{"compound": "a-Ta₂O₅ functionalized with OH at 4.7 groups/nm²", "system": "Zr atom (in C4H14N2OZr; bonded to O and 2 N, and to 3 O of the surface) of the adsorbed product of the step O-Zr(NMe2)3* + H2O → O-Zr(NMe2)2(OH)* + HNMe2 (earlier: Zr(NMe2)4 binds at O-H and loses NMe2 as HNMe2), surface concentration Γ = 0.79 nm⁻²", "method": "r2SCAN+rVV10", "remark": "one small patch, and a learned potential made the glass; the surface is metastable, as it has a lower form; one NMe2 had taken a further hydrogen beforehand, which the equation doesn't show; the product may have lower forms", "d_Zr-O [Å]": 1.95, "shortest Zr-N bond distance [Å]": 2.06, "max. Zr-N bond distance [Å]": 2.35, "shortest Zr–O bond length to the surface [Å]": 2.11, "longest Zr–O bond length to the surface [Å]": 2.36, "height above the topmost non-hydrogen atom of the adsorbate-free surface [Å]": -0.4}